[DFT (LDA)] tetragonal YSi2NbO8 (I-4m2, #119): theoretical bandgap energy = 2.9 eV
[SevenNet-0 (machine-learned potential)] orthorhombic Al3BSb2As2 (Amm2, #38): average volume per atom = 24 Å^3/atom
[PET-MAD-S 1.6 (machine-learned potential)] orthorhombic GaB3Sb3As (Pmm2, #25): Debye temperature from elastic wave velocities = 416.2 K
[PET-OMAD-S+D3(BJ) (machine-learned potential)] rhombohedral InGaAl2N4 (R-3m, #166), uniaxial [0001] strain of -3%, laterally clamped: strain energy = 16.13 meV/atom, σ (uniaxial, tension positive) = -18.09 GPa
[hybrid DFT (HSE06)] IrPdMg2 (Fm-3m): theoretical bandgap energy = 0.0 eV
[r²SCAN+SOC] rhombohedral CdHfO3 (R-3, #148), (10-10)-plane biaxial strain: +1.6%: theoretical bandgap energy = 3.4 eV
[hybrid DFT (HSE06)] BaSnN2 (P4/nmm), on the lattice of BaTiN2: lowest zone-center optical phonon frequency (negative if imaginary) = 94.92 cm^-1
[DFT (r2SCAN)] tetragonal AuIn3P2Se2 (P-4m2, #115): lowest zone-center optical phonon frequency (negative if imaginary) = -25.28 cm^-1
[hybrid DFT (HSE06)] Sr2FeAgO6 (R-3): total magnetic moment per atom = 0.4 μB/atom
[DFT (r2SCAN)] cubic LaNi2 (Fd-3m, #227), using the LaRh2 cell parameters: lowest zone-center optical phonon frequency (negative if imaginary) = 70.35 cm^-1
[hybrid DFT (HSE06)] orthorhombic Mg3HfTi2Ir3Ga3 (Imm2, #44): theoretical bandgap energy = 1.6 eV
[BEEF-vdW] tetragonal CaPtGeH (P4/nmm, #129): average volume per atom = 17 Å^3/atom
[PET-OMat-S (machine-learned potential)] trigonal Ga4P2AsSb (P3m1, #156): C44 = 29.45 GPa, polycrystalline Poisson's ratio ν (Hill average) = 0.261, HV (empirical estimate) = 5.090 GPa, longitudinal acoustic velocity (polycrystalline average) = 4.711 km/s, shear sound speed (polycrystalline) = 2.680 km/s, Debye temperature from elastic wave velocities = 308.5 K
[RPA@PBEsol] tetragonal MnMoCo2 (P4/mmm, #123) (remark: doubtful: it includes the strain energy of another functional's geometry): MoCo–MnCo mixing energy (P4/mmm endmembers as reference) = -33.28 meV/atom
[MS-PBEl] Ti2S3 (Immm) (remark: doubtful: the cells may be in different spin or electronic states, so their differences needn't come from the stated change): density of states N(E) averaged over approximately EF ± 0.4 eV = 0.521 states/eV per atom
[DFT (r2SCAN)] trigonal LiMgTeI (P3m1, #156): mass density = 3.856 g/cm3, average nearest-neighbor distance = 2.810 Å, lattice constant a = 4.414 Å, cell length c = 7.295 Å, average distance from the Li site to its 6 nearest neighbors = 3.080 Å
[DFT (r2SCAN)] Sr2CoAuN (P4/mmm): lattice constant a = 5.398 Å, cell length c = 3.525 Å, mass density = 7.196 g/cm3, average nearest-neighbor distance = 2.429 Å
[hybrid DFT (HSE06)] BaPd2 (P6/mmm): heat of formation = -0.6 eV per atom
[hybrid DFT (HSE06)] Rb2ScAgCl6 (Fm-3m) (remark: without LO-TO splitting): highest-frequency Γ mode without LO–TO splitting = 302 cm^-1
[DFT (r2SCAN)] chalcostibite CuSbS2 (Pnma), -2.4% uniaxial strain along [010]: strain energy = 3.261 meV/atom, σ (uniaxial, tension positive) = -2.087 GPa
[optB88-vdW] CH3Cl (Cmc21), at 3 GPa: lowest zone-center optical phonon frequency (negative if imaginary) = 112.9 cm^-1
[DFT (PBEsol)] monoclinic AlGaPSb (Cc, #9): theoretical bandgap energy = 1.1 eV
[DFT (r2SCAN)] orthorhombic In4GaAs5 (Imm2, #44): lattice constant a = 4.255 Å, unit-cell edge length b = 21.30 Å, cell length c = 6.019 Å, mass density = 5.502 g/cm3, average nearest-neighbor distance = 2.569 Å, shortest center-to-vertex distance in the As coordination polyhedron = 2.462 Å
[HSE06+D3(BJ)] ZnAl2SnO6 (P-3m1), +2.4% biaxial strain in the (0001) plane, other dimensions held: theoretical bandgap energy = 0.4 eV
[vdW-DF-C09] CsBrF2 (R-3m), +0.75% biaxial strain in the (0001) plane: theoretical direct band gap = 2.881 eV
[hybrid DFT (HSE06)] monoclinic GaInB3As5 (Cm, #8): theoretical bandgap energy = 0.9 eV
[DFT (PBEsol)] tetragonal TiAlSe (P4/nmm, #129): C33 = 172.8 GPa, C44 = 56.00 GPa, polycrystalline Poisson's ratio ν (Hill average) = 0.322
[DFT (PBEsol)] Ag4CuGaAs (P4/mmm): density of states N(E) averaged over approximately EF ± 0.2 eV = 0.334 states/eV per atom, arithmetic mean of the Voigt and Reuss shear moduli = 21.38 GPa, Young's modulus (Voigt–Reuss–Hill average) = 59.97 GPa, C11 = 130.2 GPa, C12 = 75.83 GPa, C13 = 100.2 GPa
[HISS] tetragonal NbAu (P4/mmm, #123): C13 = 149.7 GPa, C33 = 319.6 GPa, C44 = 128.1 GPa, polycrystalline Poisson's ratio ν (Hill average) = 0.312, longitudinal acoustic velocity (polycrystalline average) = 4.756 km/s, shear sound speed (polycrystalline) = 2.486 km/s
[PET-MAD-S 1.6+D3(BJ) (machine-learned potential)] trigonal Bi4P2S3 (P-3m1, #164): bulk modulus K = 45 GPa
[DFT (r2SCAN)] orthorhombic MoWN (Pmmn, #59): heat of formation = -0.3 eV per atom
[hybrid DFT (HSE06)] rhombohedral Y2SiS (R-3m, #166) (remark: without LO-TO splitting): highest-frequency Γ mode without LO–TO splitting = 333 cm^-1